DFT results

Co(Zn) in ordered ZnSe₀.₂₅S₀.₇₅ (P-43m) (chemically ordered alloy) was studied in HSE06, where its shortest Co–S separation, defect charge 0 equals 2.33 Å, its Co dopant offset from the lattice site at q = 0 equals 0.01 Å, its shortest Co–S separation, defect charge -1 equals 2.29 Å and its Co dopant offset from the lattice site at q = -1 equals 0.18 Å.
Coᵢ in 1T-hafnium disulfide (P-3m1) was studied in HSE06, where its shortest Co–S separation, defect charge +2 equals 2.50 Å and its shortest Co–S separation, defect charge +1 equals 2.51 Å.